Calculated properties

Crystal	Space group	System	Method	Remark	Result
a-In-Ga-O (cation ratio In:Ga = 1:5)	-	O atom (bonded to 3 Ga; 2.96 Å from the defect) at an O vacancy with one H 4.1 Å away (charge +1; as H on metal; the missing O was bonded to 3 Ga; the metals nearest to the vacant site are Ga at 2.2 Å, Ga at 2.6 Å, Ga at 2.9 Å, Ga at 3.1 Å and Ga at 3.1 Å)	HSE06 on r2SCAN geometries	such values missed their lab check; a learned potential made the glass	C_Q(¹⁷O) 5.16 MHz
bare rutile SnO2(110)	-	ordered monolayer of the thiol C6HF5S (R-SH → RS* + H*, R = pentafluorophenyl, H* on a surface anion), 2.33 molecules per nm², 1 per cell	optB88-vdW on rev-vdW-DF2 geometries	this kind of calculation missed its lab check; sensitive to the slab's thickness; such changes were mostly too negative	ΔΦ (vacuum level shift, no band bending) -0.38 eV
Si2N2O	Cmc21	interstitial He, in the lowest form on its migration path	r²SCAN	not checked against measurements	relaxation volume of the defect with charge 0 3.8 Å3
InF3(01-12)	-	ligand transfer F* + HI → I* + HF, which hands I to a top In atom (originally bonded to 6 F), 1.17 nm² cell	HSE06-D3(BJ)//r2SCAN+rVV10	r2SCAN+rVV10 missed its lab check on barriers	intrinsic barrier from the adsorbed state 0.20 eV; transition state energy with respect to the separated reactants -0.20 eV; reverse barrier from the adsorbed products 1.03 eV
α-cristobalite SiO<sub>2</sub>(101) with a single-silanol density of 4.9 nm⁻²	-	reaction O-H* + O-Ta(NMe2)4* → (O)2Ta(NMe2)3* + HNMe2 (later ligand exchange; following O-H* + Ta(NMe2)5 → O-Ta(NMe2)4* + HNMe2; the grafted Ta is bonded to one O of the surface), 1.63 nm² supercell	r2SCAN+rVV10	-	Ta–O interatomic distance for the new bond in the product structure 1.99 Å
m-ZrO<sub>2</sub>	-	O monovacancy adjacent to Mg on the Zr site, charge -1, spin 1/2, on the O site with 3 Zr at a mean 2.09 Å, about C1 symmetry, nucleus: O with 3 Zr at 2.09 to 2.24 Å and 1 Mg at 2.36 Å, 4.46 Å from the atom with the most spin	r2SCAN on HSE06 geometries	-	nuclear quadrupole coupling constant of ¹⁷O 1.29 MHz; net unpaired spin inside the atomic Voronoi polyhedron 0.047 electrons
orthorhombic MgZnO<sub>2</sub> (Pmc2₁) doped with Ce at 3.12% of the Zn sites, i.e. 6.6×10²⁰ Ce per cm³	-	chemically ordered alloy, periodic neutral impurities, r2SCAN lattice of the undoped host, spin-orbit coupling neglected	TASK on r2SCAN geometries	not checked against measurements	rigid-band Fermi level above the CBM of the pristine host at the same electron density 0.687 eV; N(E<sub>F</sub>) of the undoped host with rigid bands filled to the same electron concentration 1.6e+21 per eV per cm³
gas-phase dissociative ionization e⁻ + B(NMe2) → B + NMe2⁺ (rearranged) + 2 e⁻	-	-	CCSD(T)//ωB97X-D3(BJ)	not checked against measurements	E<sub>th</sub> (thermochemical, 0 K) 10.87 eV
CuBe	#221	pure shear stress on the (110) plane in the [001] direction	r²SCAN	-	bond distance r_Cu–Be (bond with the largest elongation, shear strain 0%) 2.314 Å; bond distance r_Cu–Be (bond with the largest elongation, shear strain 1.4%) 2.329 Å; bond distance r_Cu–Be (bond with the largest elongation, shear strain 3.5%) 2.354 Å; bond distance r_Cu–Be (bond with the largest elongation, shear strain 7%) 2.400 Å; bond distance r_Cu–Be (bond with the largest elongation, shear strain 10.5%) 2.449 Å
HfF<sub>4</sub> (amorphous)	-	ligand transfer F* + SiCl3(CH3) → Cl* + SiFCl2(CH3), which hands Cl to a top Hf atom (originally bonded to 6 F), 1.39 nm² surface cell	transition-state theory on ωB97M-V//r2SCAN+rVV10	r2SCAN+rVV10 missed its lab check on barriers; one site of one small amorphous model	log10 r (r in s⁻¹ per free site) from the gas phase at 1 Torr, 150 °C -1.2; log10 r (r in s⁻¹ per free site) from the gas phase at 1 Torr, 250 °C -1.0; log10 r (r in s⁻¹ per free site) from the gas phase at 1 Torr, 350 °C -0.9; log10 of the rate coefficient in s⁻¹ for crossing the activation barrier from the adsorbed state, 150 °C 4.5; log10 of the rate coefficient in s⁻¹ for crossing the activation barrier from the adsorbed state, 250 °C 5.9; log10 of the rate coefficient in s⁻¹ for crossing the activation barrier from the adsorbed state, 350 °C 6.9
clean MgO(100) surface	-	ordered monolayer of the carboxylic acid C13H26O2 (R-COOH → RCOO* + H*, R = dodecyl, H* on a surface anion), molecular coverage 3.25 nm⁻², 2 per periodic cell	rev-vdW-DF2	this kind of calculation missed its lab check; such changes were mostly too negative	ΔΦ (vacuum level shift, no band bending) 0.77 eV
a-Ga-Zn-O (cation ratio Ga:Zn = 5:1)	-	O atom (bonded to 2 Ga and 1 Zn; 2.51 Å from the defect) at an O vacancy (charge +2; the missing O was bonded to 3 Ga; nearest metals Ga at 2.2 Å, Ga at 2.5 Å, Ga at 2.6 Å, Ga at 3.1 Å and Zn at 3.1 Å)	r²SCAN	such values missed their lab check; a learned potential made the glass	C_Q(¹⁷O) 6.57 MHz; asymmetry parameter of the nuclear quadrupole interaction 0.36
adsorbed Co monomer on compressively strained Mo(110) (3%, biaxial)	-	-	transition-state theory on PBEsol with r2SCAN+rVV10's prefactor	not checked against measurements; functionals disagree on its spin	k<sub>hop</sub> per path along the easiest direction (T = 25 °C) 950 s⁻¹; k<sub>hop</sub> per path along the easiest direction (T = 100 °C) 75000 s⁻¹; k<sub>hop</sub> per path along the easiest direction (T = 250 °C) 1.1e+07 s⁻¹; k<sub>hop</sub> per path along the easiest direction (T = 400 °C) 1.7e+08 s⁻¹
reaction Ir(EtCp)(cod)* + O* → Ir(cyclo[C(CH2CH2)CHCHCHCH])(cod)* + OH* on Ir(100)	-	cod: 1,5-cyclooctadiene	harmonic transition-state theory on rev-vdW-DF2	this method missed its lab check on barriers; an adsorbate's ring lies on the surface, and has nearly left its metal; a lower path, on which other bonds change too, may exist	common logarithm of the rate constant of the back reaction in s⁻¹ per site, at 300 °C and unit coverages -22.6
c-In<sub>2</sub>O<sub>3</sub>	-	O monovacancy adjacent to Hf on the In site, at the In site with 6 O neighbors (average distance 2.19 Å), spin moment 1 μB in the +2 charge state and 0 μB in the +1 charge state	r²SCAN	the pair isn't bound at some charges; such values missed their lab check	Franck–Condon energy E<sub>FC</sub> in final charge state +2, from the ground-state geometry of initial charge state +1 0.60 eV; Huang-Rhys parameter for charge state +2, from the relaxed geometry of charge state +1 39; ħω_eff, charge state q = +2, along the +2/+1 configuration coordinate 11 meV; ħω_eff, charge state q = +1, along the +2/+1 configuration coordinate 13 meV
wurtzite AlN	#186	C on the Al site, defect charge 0, Cs point symmetry	HSE06 at r2SCAN's lattice	-	mean C–N distance (defect C to 3 N neighbours) 1.484 Å
adsorbed CH<sub>3</sub>C(CH<sub>3</sub>)NH on Al-terminated NiAl(100)	-	-	detailed balance with unit sticking on RPBE//rev-vdW-DF2	the same calculation in rev-vdW-DF2 missed its lab check on binding energies	lg(k<sub>des</sub>/s⁻¹) at T = 200 °C 3.8; lg(k<sub>des</sub>/s⁻¹) at T = 300 °C 6.4; lg(k<sub>des</sub>/s⁻¹) at T = 400 °C 8.2
HF<sub>2</sub>⁻-induced splitting of Sn(OH)-OSnOH (SnO model cluster) at its Sn–O bond under aqueous conditions	-	with 3 extra explicit water molecules and 1 M etchant, route where the new group first attaches to the metal	ωB97M-V/C-PCM//B3LYP-D4	this method missed its lab check; rough, as its top isn't a saddle; the metal has fewer neighbors than in many solids, so may react far more easily than its film; the metal may hold too few waters; ωB97M-V's barriers on metals are below measured ones; forms with a further bridge, which can be much lower, were left out	free energy of activation ΔG<sub>act</sub> (25 °C, max. rise from reactants or any prior minimum) 36.8 kJ mol⁻¹; log10 of the Eyring rate constant per bond (s⁻¹) at 25 °C and 1 M etchant 6.4
Fe at the coincidence interface of Cu(111) with Ti-terminated TiN(111)	-	most stable interstitial site that displaces no host atom, one solute atom per 0.66 nm², matched at 4:3 surface cells, rotated by 30°, TiN strained by -2.4% and -2.4%	r²SCAN	not checked against measurements; an idealized interface, with no sites tried inside the TiN	segregation energy ΔE<sub>seg</sub> from a bulk Cu substitutional site (negative if bound) 0.91 eV
Si<sub>3</sub>H<sub>8</sub>* → SiH<sub>3</sub>SiHSiH<sub>3</sub>* + H* on Si/Ti-terminated Ti<sub>5</sub>Si<sub>3</sub>(0001)	-	-	RPBE//rev-vdW-DF2	not checked against measurements; the program warned about an electronic state	reaction energy E<sub>rxn</sub>, non-interacting separate adsorbates -1.41 eV
an extra O atom in amorphous Ti60Ni40	-	mean over cells, without zero-point energy	r²SCAN	not checked against measurements; a learned potential made the glass	energy change per atom on dissolving from triplet O<sub>2</sub> gas into the most stable site -5.88 eV
α-GaN	-	Mn on the Ga site adjacent to Ge on the Ga site, charge +1, spin 2, about C1 symmetry, nucleus: Ga with 4 N at 1.93 to 1.97 Å, 3.18 Å from the atom with the most spin	r2SCAN on HSE06 geometries	-	⁶⁹Ga nuclear quadrupole coupling eQV_zz/h 7.38 MHz; net unpaired spin inside the atomic Voronoi polyhedron 0.011 electrons
hexagonal La<sub>2</sub>O<sub>3</sub>	#164	Si on the La site, charge -1, Cs symmetry, local vibrational mode: the 2nd highest of 2	HSE06 at r2SCAN's lattice	its lab check passed, but had no case like this; the structure may be metastable in r2SCAN	harmonic frequency 669 cm-1
a-Al<sub>2</sub>O<sub>3</sub> on a-SiO<sub>2</sub>	-	Al atom (bonded to 4 O at 1.71 to 1.83 Å; 3.0 Å from the defect's centre; 5.4 Å into the amorphous Al2O3 from the interface) at an O vacancy (charge 0; 5.2 Å into the amorphous Al2O3 from the interface) in a stack	r2SCAN ΔSCF on HSE06 geometries	atoms' shifts narrowly missed their lab check; one small model of the interface; the frozen core made Al's shifts 12% off in test molecules	Al 2p chemical shift relative to the same atom in the absence of the defect -0.22 eV
dissociation of adsorbed Co(CH<sub>2</sub>CHCH<sub>2</sub>)(CO)<sub>3</sub> into adsorbed Co(CH<sub>2</sub>CHCH)(CO)<sub>3</sub> and H on Co/Si-terminated CoSi(100) with 6.4 preadsorbed Cl atoms per nm²	-	surface cell area 1.56 nm²	harmonic transition-state theory on RPBE//rev-vdW-DF2	the surface itself rearranges; the layer rearranges into a higher form than its reference, and a lower one may exist; the barrier may be too high, as the path starts above the reactants' lowest state; may be too fast, as any rise to the separated fragments isn't counted; the reactant is unbound in this method, so this means little	log10 k<sub>f</sub>(200 °C) in s⁻¹ 12.0; log10 k<sub>f</sub>(300 °C) in s⁻¹ 12.5; log10 k<sub>f</sub>(400 °C) in s⁻¹ 12.9
rutile GeO<sub>2</sub>	-	Mo on the Ge site, spin-polarized, total moment 1 μB at charge state +1 and 2 μB at charge state 0	HISS	such values missed their lab check	Franck–Condon energy E<sub>FC</sub> in final charge state +1, from the ground-state geometry of initial charge state 0 0.94 eV; Huang-Rhys parameter for charge state +1, from the relaxed geometry of charge state 0 11; ħω_eff, charge state q = +1, along the +1/0 configuration coordinate 82 meV; Franck–Condon energy E<sub>FC</sub> in final charge state 0, from the ground-state geometry of initial charge state +1 0.94 eV; Huang-Rhys parameter for charge state 0, from the relaxed geometry of charge state +1 11; ħω_eff, charge state q = 0, along the +1/0 configuration coordinate 81 meV
LiF (100) surface	-	ligand transfer F* + SiH4 → H* + SiH3F, which hands H to a top Li atom (originally bonded to 5 F), 1.18 nm² surface cell	r2SCAN+rVV10	the product has a lower form	new hydrogen–lithium bond length in the product 1.78 Å
gas-phase dissociative ionization e⁻ + LaCl2(NMe2) → LaCl2 + NMe2⁺ (rearranged) + 2 e⁻	-	-	PBE0-D3(BJ)//ωB97X-D3(BJ)	not checked against measurements	E<sub>th</sub> (thermochemical, 0 K) 9.48 eV
the aqueous conversion of [Bi(H2PO4)2(H2O)4]⁺ (distorted pentagonal pyramidal, singlet, ligand bound by 2 phosphoryl O, protonated at phosphoryl O ×4) to [Bi(H2PO4)2(H2O)5]⁺ (pentagonal bipyramidal, singlet, ligand bound by 2 phosphoryl O, protonated at phosphoryl O ×4)	-	balanced by liquid water; ligand, in any protonation state: phosphate	PBE0-D3(BJ)/SMD//B3LYP-D4 with no outer waters	not checked against measurements	standard free energy change ΔG° at 25 °C 12.4 kJ mol⁻¹
ferroelectric orthorhombic HfO<sub>2</sub>	-	O monovacancy adjacent to Sc on the Hf site, minimum-energy configuration at every charge state	DD-r2SCAN	not checked against measurements	relaxation volume ΔV<sub>rel</sub> of the -1 charge state, Fermi energy at the valence band edge -1.2 Å3; relaxation volume in charge state -1 with the Fermi level at the conduction band minimum -3.1 Å3; dE_f/dε_∥ ((001) biaxial strain, tension positive, charge state -1, E<sub>F</sub> = E<sub>VBM</sub>) 7 meV/%; formation energy strain slope, uniaxial tension ∥ [100], q = -1, E<sub>F</sub> − E<sub>VBM</sub> = 0 26 meV/%
OsAl	#221	freestanding NW (wire axis ∥ [100], D = 0.83 nm), wire stoichiometry Al<sub>6</sub>Os<sub>6</sub>, 12 atoms in the 1D unit cell	RPBE on rescaled r2SCAN geometries	this method missed its lab check on elements' work functions	electron work function 4.20 eV
4H-SiC	-	interstitial H adjacent to a Si monovacancy, at a hexagonal (h) Si lattice site, total spin moment 2 μB in the -1 charge state and 1 μB in the -2 charge state, a metastable rather than ground state in the -2 charge state	HISS + one-dimensional multiphonon theory with HSE06 coupling	the spin is unsure; the carrier changes its orbital on the way; from an extrapolated curve; such values missed their lab check badly, and real capture can be far faster	direct MPE electron capture cross section at room temperature (initial charge -1) 8.6e-19 cm²